Simulation summary

SCAN predicts that ordered Ti4CSe0.5S0.5 in C222, No. 21 has an enthalpy of formation of -0.57 eV/atom.
WC predicts that Tl3Br2I in P-6m2, No. 187 (remark: doubtful: it includes the strain energy of another functional's geometry) has an enthalpy of formation of -0.81 eV/atom.
GGA-PBEsol gives ordered Hf0.5Ti0.5NbGe4 in C222, No. 21 an enthalpy of formation of -0.46 eV/atom.
r²SCAN predicts that WC-type NbN in P-6m2 has an enthalpy of formation of -1.33 eV/atom. As measured, NbN (phase not stated) has a formation enthalpy of -236.4 kJ/mol (298.15 K).
DFT-LDA gives PdSe2 in Pa-3, No. 205 an enthalpy of formation of -0.31 eV/atom.
GGA-PBEsol predicts that LaNiSnH2 in P63/mmc (remark: doubtful: it includes the strain energy of another functional's geometry) has an enthalpy of formation of -0.65 eV/atom.
r²SCAN gives Mo3CrN4 in P-6m2 (remark: doubtful) an enthalpy of formation of -0.46 eV/atom.
r²SCAN predicts that Ta2Nb2C3 in R3m, No. 160 (remark: doubtful: it includes the strain energy of another functional's geometry) has an enthalpy of formation of -0.67 eV/atom.
GGA-PBEsol gives ordered CdSe0.5S0.25Te0.25 in Pm, No. 6 an enthalpy of formation of -0.52 eV/atom.
RPBE gives ScTi3N4 in Cmmm, No. 65 (remark: doubtful: it includes the strain energy of another functional's geometry) an enthalpy of formation of -1.83 eV/atom.
SevenNet-0 (machine-learned potential) gives TiOBr in Pmmn, No. 59 (remark: doubtful: it includes the strain energy of another functional's geometry) an enthalpy of formation of -2.21 eV/atom.
GGA-PBE predicts that ordered RbSn2Cl2.5Br2.5 in Cm, No. 8 has an enthalpy of formation of -1.23 eV/atom.